First-principles data

Al2O3 glass, reaction Al-O + NH3 → Al-NH2 + H-O of one molecule with one Al-O bond, at the TS geometry, for one 1.77 Å bond chosen as representative, with 4 O around the Al under attack and 3 Al around the leaving O, at 115° and 118° to the bond
functional: r2SCAN+rVV10
remark: a learned potential made the glass; other bonds change too; the attacked bond doesn't fully break; a higher saddle may lie on the way
net Bader charge of the aluminum atom under attack: 2.49 e
AIM charge on the departing oxygen atom: -1.55 e
Bader effective charge of the N atom originating from the molecule: -1.68 e
AIM charge on the hydrogen atom being transferred: 0.65 e